{"compound": "CrCo3Si4", "space_group": "R3", "system": "neutral Si vacancy (VSi) (next to 6 Co, 1 Cr and 6 Si), relative to the pure elements, supercell of 32 atoms", "method": "PBEsol", "formation energy [eV]": 2.88}
{"compound": "SnGeSb4Te8", "space_group": "C2/m", "system": "nanosheet, 2-layer-thick film", "method": "PBE", "electron affinity [eV]": 3.98}
{"compound": "(10-10)-oriented 2H-SiC surface", "space_group": "P63mc", "system": "hydrogen-terminated film, 8.0 Å thick", "method": "PBE0@PBE", "calculated smallest direct gap [eV]": 4.908, "observed": "bulk SiC (3C, F-43m): smallest direct gap = 5.8 eV (X5v-X1c critical point transition, assigned with band calculation, reflectivity)"}
{"compound": "CuAgAl2S4", "space_group": "I-4", "method": "PBE", "formation energy [eV/atom]": -0.78}